First-principles data

Within HISS, a N interstitial defect in monoclinic HfO2 [No. 14] (net spin moment: 0 μB for charge +1, 1 μB for charge 0, metastable defect configuration for charge 0) (remark: depends on the cell's size; such values missed their lab check) is found to have a vertical defect-to-conduction-band transition energy, initial charge 0 of 1.35 eV.